Computed values

formula	space group	system	functional	remark	formation energy [eV/atom]	expt.
TiCoB3	Cmcm, #63	-	HSE	doubtful: it includes the strain energy of another functional's geometry	-0.71	-
SrAuP	I-4m2	-	r2SCAN+SOC	doubtful: it includes the strain energy of another functional's geometry	-0.97	-
Ti2Zn3Rh3	R-3m	2 + 2 superlattice	OFR2	doubtful: it includes the strain energy of another functional's geometry	-0.47	-
rutile-type tungsten dioxide	-	-	r²SCAN	-	-2.01	WO2 (P21/c): formation enthalpy -134 kcal/mol, or -1.94 eV/atom
Sc2AsSb	R-3m	-	GGA-PBEsol	-	-1.18	-
AgCu2I2Br2	P-42m	2 + 2 superlattice	r²SCAN	-	-0.45	-
CsKAgF5	Pmm2, #25	2/2 SL	PET-MAD-S 1.6 (machine-learned potential)	-	-2.15	-
Sr4Ag4AsPBi2	P3m1, #156	2/2 SL	GGA-PBEsol	-	-0.65	-
BaSrCaMgCd2Sb2As2	Cm	1 + 1 superlattice	HSE	-	-0.90	-
Ir4Co3Ni3	P4/mmm, #123	1/1 SL	vdW-DF-cx	doubtful: it includes the strain energy of another functional's geometry	0.05	-
Sc3GeS2	Immm	-	r²SCAN	-	-1.79	-
L21 VRu2Si	-	-	r²SCAN	not the ground state	-0.64	-
MgAt2	I-42d, #122	-	HSE	-	-1.30	-
Nb3Si	Pmmn, #59	-	PET-MAD-S 1.6 (machine-learned potential)	-	-0.22	-
Cs2AgF5	P4/mmm, #123	-	LDA	doubtful: it includes the strain energy of another functional's geometry	-2.23	-
NbCoGe	Pnma, #62	-	MACE-MPA-0 (machine-learned potential)	-	-0.46	-
CVMo	P3m1, #156	1/1 SL	GGA-PBEsol	-	-0.36	-
VCo2Si3	R3m, #160	-	RPA@r2SCAN	-	-0.33	-
VPt2Ga	P63/mmc, #194	-	LDA	-	-0.42	-
In2Ag3Au3Sb2	Pmm2, #25	1/1 SL	r²SCAN	-	-0.03	-
Nb2IrPtSi2	P21/c, #14	2/2 SL	r²SCAN	-	-0.90	-
MoPt2-type VNi2	-	-	r²SCAN	-	-0.23	-
Ta6RhSb	Pm-3, #200	1/1 SL	r2SCAN+SOC	doubtful: it includes the strain energy of another functional's geometry	-0.18	-
Ga4AsPSb2	C2/m	1 + 1 superlattice	HSE	doubtful: it includes the strain energy of another functional's geometry	0.01	-